DFT results

PBE0-D3(BJ) predicts that gaseous GeMe4 has an interatomic distance between the central germanium atom and the carbon atom of the ligand of 1.952 angstrom, a partial charge on the central Ge from IAO population analysis of 1.03 e and a Bader charge of the central Ge atom of 1.61 e.
PBE0-D3(BJ)/SMD//B3LYP-D4 gives the aqueous cleavage of the Si-Si bond of SiH(GeH3)(SiH3)-SiH3 (a cluster model of SiGe) by F⁻ (3 further explicit waters, etchant at 1 mol/L, associative path) (remark: this method missed its lab check) a ΔG of the reactant complex vs. separated reactants (25 °C) of 35.9 kJ/mol, an activation free energy from the separated reactants to the first transition state (Si–F bond formation) at 25 °C of 61.4 kJ/mol, a G_rel of the 1st intermediate (adduct, T = 25 °C, referenced to separated reactants) of 55.0 kJ/mol, a second-intermediate free energy referenced to the free reactants (bond broken, entering group bonded to the centre, 25 °C) of 116.0 kJ/mol, a Gibbs free energy of TS3 (Si–O bond formation with H transfer) relative to the separated reactants at 25 °C of 121.4 kJ/mol and a free energy of the product complex with respect to the isolated reactants at 25 °C of 5.1 kJ/mol.
LAK on r2SCAN geometries predicts that an O atom (neighbours Ga at 1.81 Å (which has 4 O), Ga at 1.87 Å (5 O), Zn at 2.13 Å (4 O); 2.39 Å from the defect) at interstitial H (charge 0; as H on metal; nearest metals Zn at 1.8 Å, Zn at 1.9 Å, Zn at 2.8 Å, Zn at 3.1 Å and Ga at 3.3 Å) in amorphous Ga-Zn-O with Ga:Zn = 2:1 (remark: a learned potential made the glass; this form is never the stable one in HSE06) has an atomic s spin population ρs in the PAW sphere of 0.004 electrons and a p-projected spin density integrated over the atomic PAW sphere of 0.051 electrons.
scalar-relativistic r2SCAN predicts that a two-atom system of uncharged Sb and Hf in free space (lowest state found, E_int/Vnn, with Vnn the nuclear repulsion energy) (remark: not checked against measurements; lacks spin-orbit coupling, which matters here) has a screening function at an interatomic distance of 1.1 Å of 0.00381, a screening function at an interatomic distance of 1.2 Å of 0.00274, a screening function at an interatomic distance of 1.3 Å of 0.00197, a screening function at an interatomic distance of 1.4 Å of 0.00141, a screening function at an interatomic distance of 1.5 Å of 0.00100 and a screening function at an interatomic distance of 1.6 Å of 0.000701.
r²SCAN predicts that a Zn atom (bonded to 4 O; 2.90 Å from the defect) at an O vacancy (charge +2; the missing O was bonded to 3 In; nearest metals In at 2.3 Å, In at 2.6 Å, In at 2.6 Å, Zn at 2.9 Å and In at 2.9 Å) in amorphous phase of In-Ga-Zn-O with 5:1:3 cation stoichiometry (remark: such values missed their lab check; a learned potential made the glass) has a ⁶⁷Zn quadrupole coupling constant (C_Q) of 41.6 MHz and a quadrupole asymmetry parameter η of 0.41.
r2SCAN+rVV10//rev-vdW-DF2 gives the splitting of Ni(PF₃)₃* into Ni(PF₃)₂* and PF₃* on the NiSi₂(111) surface with silicon as the outermost layer (remark: the same calculation in rev-vdW-DF2 missed its lab check; the saddle has no imaginary mode on a rigid slab; the top lies below the separated reactants or products) a reaction barrier measured from the adsorbed reactant of 0.14 eV.
B2GP-PLYP-D3(BJ)//ωB97X-D3(BJ) gives dissociative electron capture by gaseous ReOF₅ to give ReOF₄⁻ and atomic fluorine (remark: not checked against measurements) a 0 K thermochemical threshold energy of 0.19 eV.
B3LYP-D4/C-PCM with no outer waters gives [Cr(C₃H₂O₄)(H₂O)₄]⁺(aq) (octahedral, quartet, ligand bound by 2 carboxyl O; ligand, in any protonation state: malonate) an O–H distance for the bond involving the most positive hydrogen atom of 0.974 angstrom, a vibrational zero-point energy of 410.3 kJ/mol and a coordination number of Cr of 6.
r²SCAN gives an extra Ta atom in amorphous Ru37Ta37N26 (relaxed from the largest voids, mean over sites) (remark: not checked against measurements; a learned potential made the glass) a solution energy referenced to bulk Ta of 0.24 eV.
r²SCAN gives near-interfacial V_O in an amorphous ZrO₂/Al₂O₃ bilayer, both layers amorphous (a-ZrO₂ side, 1.7 Å from interface 2, local coordination 1 Al + 2 Zr, Fermi level at the valence band maximum of a-ZrO₂, O₂ molecule reference) (remark: one site in one model; includes a wider rearrangement of the stack; the carrier is trapped on other atoms nearby; not converged with the cell's size; not checked against measurements) a ΔHf (q = +1) of 2.80 eV.
r2SCAN on r2SCAN+rVV10 geometries predicts that a Hf atom (in C8H20HfN2; bonded to 2 N, and to 2 O of the surface) of the adsorbed product of the step O-H* + O-Hf(NEt2)3* → (O)2Hf(NEt2)2* + HNEt2 (earlier: Hf(NEt2)4 binds at O-H and loses NEt2 as HNEt2) on amorphous SiO₂ surface with OH at an areal density of 4.1 nm⁻² (surface coverage 0.69 nm⁻²) (remark: one small patch, and a learned potential made the glass; the surface is metastable, as it has a lower form; the product may have lower forms) has a ground-state Bader charge of Hf of 2.44 e, a Bader charge of Hf with the core hole (hole charge included) of 2.50 e and an adsorbate's uptake of Bader electrons in response to core ionisation (overstates the charge transfer) of 0.30.
r²SCAN predicts that a Zn atom (bonded to 4 O; 2.38 Å from the defect) at interstitial H (charge -1; as a hydroxyl; nearest metals Zn at 2.4 Å, Zn at 2.4 Å, Zn at 2.4 Å, Zn at 2.9 Å and Zn at 3.0 Å) in amorphous InGaZnO₄ (a-InGaZnO₄) (remark: not checked against measurements; a learned potential made the glass; metals trap two of the electrons, and in HSE06 such forms are almost never as stable as charge +1; includes a lasting rearrangement of the glass; without the cell's charged background, about 0.2 eV higher per unit of positive charge; with the core hole its sign may differ) has a ΔEB(Zn 1s, initial state) with respect to the pristine-film Zn average of -0.18 eV and an initial-state Zn 1s core-level binding energy shift relative to the same atom in the defect-free structure of -0.12 eV.
binary-encounter-Bethe (BEB) theory on Hartree-Fock orbitals with an ωB97M-V threshold gives gaseous IrCp(CNMe) (name: (cyclopentadienyl)(methyl isocyanide)iridium) (remark: not checked against measurements; Hartree-Fock's electronic state may differ from DFT's; a ground state's spin is unsure) a maximum total ionisation cross section by electron impact of 23.9 Å² and an electron impact energy at maximum σ_ion of 73 eV.
rev-vdW-DF2//r2SCAN+rVV10 gives AlCl3 adsorbed on Si(100)-(2×1), with one F on each dimer atom (coverage 0.85 per nm², intact) (remark: not checked against measurements; at best metastable, as a reacted form is lower in r2SCAN+rVV10) an Ead referenced to 0.5 Al₂Cl₆ of -0.23 eV.
transition-state theory on optB88-vdW//r2SCAN+rVV10 predicts that HfCl4 adsorbed on a full inhibitor layer of benzenethiol (bound by PhSH + OH* → C6H5S* + H2O; 4.2 per nm²) on a-HfO₂ slab with 6.7 surface OH per nm² (slab cell with a surface area of 1.19 nm²) (remark: not checked against measurements; one patch of a glass that a learned potential made; with estimated vibrations) has a 150 °C rate constant for desorption as the intact molecule, as log10(k/s⁻¹) of 12.7.
DFT-LDA predicts that Hf₀.₅Zr₀.₅O₂ (polar orthorhombic, No. 29) doped with Al and Ta on 6.25% and 6.25% of the cation sites respectively ((001) film, -2% epitaxial strain, one Hf₁₄Zr₁₄Al₂Ta₂O₆₄ SQS supercell) (remark: not checked against measurements) has an orientationally averaged static dielectric constant, clamped cell of 21.8, a film k value (static, out-of-plane, fixed strain) of 23.0, a mean optical dielectric constant of 5.32, an εa at fixed strain (static, long axis) of 19.1, an εb at fixed strain (static) of 23.3 and a static dielectric tensor component ε33 at fixed strain, with 3 along the polar axis c of 23.0.
r²SCAN predicts that an O atom (bonded to 1 In and 2 Ga; to 2 In and 2 Ga without the defect; 2.85 Å from the defect) at interstitial H (charge -1; as a hydroxyl; nearest metals In at 2.6 Å, In at 2.7 Å, Ga at 2.9 Å, Ga at 3.0 Å and Ga at 3.2 Å) in amorphous In-Ga-O with In:Ga = 1:2 (remark: such values missed their lab check; a learned potential made the glass; metals trap two of the electrons, and in HSE06 such forms are almost never as stable as charge +1; includes a lasting rearrangement of the glass) has an oxygen-17 quadrupolar coupling C_Q of 4.62 MHz and a quadrupole asymmetry parameter η of 0.76.
r2SCAN-D4//PBE0-D3(BJ) gives the gas-phase reaction TiF3 → TiF2 + F a reaction enthalpy for bond cleavage at 298 K of 624.4 kJ/mol.
r²SCAN predicts that the Σ27 (115)[1-10] symmetric tilt grain boundary in fcc Cu (remark: may depend on the cell's size) has a shortest Cu–Cu interatomic distance of 2.41 angstrom.
DD-r2SCAN predicts that a Fe interstitial (Feᵢ) in gallium nitride (lowest-energy configuration for each charge state) (remark: not checked against measurements) has a P_min (q = +1, EF at VBM), lowest principal value of the elastic dipole tensor Pij (P > 0 for expansion) of 10.6 eV, an elastic dipole tensor, middle principal component, q = +1, EF at VBM, positive if the defect expands the lattice of 16.9 eV and a most positive principal value of the elastic dipole tensor for charge state +1, Fermi level pinned at the VBM (positive for an expansive defect) of 16.9 eV.
ωB97X-D3(BJ) predicts that the gas-phase conversion of TiI₄ to Ti(HCOO)I₃ via protonolysis by HCOOH with release of HI has an activation entropy at 298 K and 1 bar relative to the separated reactants on the singlet surface of -150.2 J/(mol K) and a zero-point energy correction to the activation enthalpy from separated reactants (singlet pathway) of -12.3 kJ/mol.
ωB97M-V//ωB97X-D3(BJ) gives gaseous RuF6 (name: ruthenium hexafluoride) (remark: not checked against measurements; the double hybrid and the other functionals disagree; probably too low, as the hole spreads too widely) a vertical IE of 13.70 eV.
rev-vdW-DF2 predicts that an antiparallel bilayer of PtS2 on HfS2 in AbC AcB stacking (sites lettered from the bottom, anions in capitals, strained to a common lattice) (remark: not checked against measurements; sensitive to the choice of valence shells) has a vertical distance between the nearest atomic planes of adjacent layers of 2.944 angstrom.
rev-vdW-DF2//r2SCAN+rVV10 gives the reaction MoCp2H2 → C10H11Mo* + H* (by C-H scission; MoCp2H2 = bis(cyclopentadienyl)dihydridomolybdenum) on clean (0001) facet of Co (slab cell with a surface area of 0.84 nm²) (remark: not checked against measurements) a reaction energy from the separated reactants to the adsorbed products of -2.19 eV.
transition-state theory on ωB97M-V//r2SCAN+rVV10 gives the reaction O-[C2H5]* + MoO2Cl2 → O-MoO2Cl* + [C2H5]Cl at a full inhibitor layer of iodoethane (bound by EtI + H* → C2H5* + HI; 4.5 per nm²) on a-Al₂O₃ slab with 7.2 surface OH per nm² (1.11 nm² supercell, gas pressure 10 Pa) (remark: not checked against measurements; from a constrained structure, not a true saddle; one patch of a glass that a learned potential made; the slab has a lower form; with estimated vibrations) a base-10 logarithm of the unimolecular rate constant from the adsorbed state in s⁻¹ at 400 °C of -1.0.
RPBE//rev-vdW-DF2 predicts that NH adsorbed on Si-terminated PtSi(011) (axes b < a < c) (remark: the same calculation in rev-vdW-DF2 missed its lab check; the surface itself rearranges) has a ΔE_form (ref. NH₃(g) and H₂(g)) of 0.57 eV.
RPBE//r2SCAN+rVV10 gives the etch step SF4(g) → F (on 2 Sr) + F (on 3 Sr and 1 Ti) + SF2 (on 2 O and 2 Sr) (SF4 breaking its S-F bond) on bare tetragonal SrTiO3(001), SrO-ended (1.21 nm² cell) (remark: not checked against measurements; the path starts from an adduct; the saddle covers only a later part of the step) a ΔE‡ relative to the initial state of 0.00 eV and an energy of the transition state relative to the isolated reactants of -2.05 eV.
PBEsol on rescaled r2SCAN geometries gives a freestanding [110]-oriented nanowire, 0.48 nm in diameter, of silver in Fm3̄m, No. 225 (3 atoms per period) (remark: not checked against measurements) a per-atom excess energy E_exc vs. bulk (0 K) of 1.152 eV atom⁻¹ and an excess energy normalized by the nominal surface area at 0 K of 1.31 J/m^2.
r2SCAN+rVV10//rev-vdW-DF2 gives the reaction CH3NCH2* → CH3NCH* + H* on Al/Ir-terminated IrAl(110) (remark: not checked against measurements) a reaction energy E_rxn, non-interacting separate adsorbates of -0.41 eV.
PBE0-D3(BJ) gives the gas-phase reaction Zn(NMe2)(OiPr) → Zn(NMe2) + OiPr (remark: not checked against measurements) a reaction enthalpy for bond cleavage at 298 K of 344.0 kJ/mol and a reaction entropy at a temperature of 298 K and a pressure of 1 bar of 170 J/(mol K).
r²SCAN predicts that polar orthorhombic (Pca21) ZrO₂ with Ti on 6.25% of the cation sites ((001) film, 0% epitaxial strain, one Zr₃₀Ti₂O₆₄ SQS supercell) (remark: not checked against measurements) has an orientationally averaged static dielectric constant, clamped cell of 28.4, a film k value (static, out-of-plane, fixed strain) of 31.6, a mean optical dielectric constant of 5.13, an εa at fixed strain (static, long axis) of 23.1, an εb at fixed strain (static) of 30.6 and a static dielectric tensor component ε33 at fixed strain, with 3 along the polar axis c of 31.6.
r²SCAN gives the 90° Shockley partial in AlSb in F-43m (Burgers vector 1/6⟨112⟩, line along ⟨110⟩, glide plane (111), core structure: glide set, with the single-period reconstruction, dipole array with cores 21 Å apart) (remark: not checked against measurements; the cell has little or no gap, so it may not be converged) a shortest Al-Sb bond length at the Sb core of 2.62 angstrom, a largest Al–Sb bond distance at the Sb core of 2.76 angstrom and a homonuclear Sb-Sb bond length, Sb core of 3.12 angstrom.